Computed values

Crystal  Symmetry  System  Functional  Remark  Result
BaTiS4  C2/c  +1% biaxial strain in the (100) plane  MACE-MPA-0 (machine-learned potential)  -  atomic volume 28 Å³/atom
K2LiGaF6  Fm-3m  at 2.5 GPa  r2SCAN  doubtful  directionally averaged hole effective mass (harmonic mean) 2.539 m0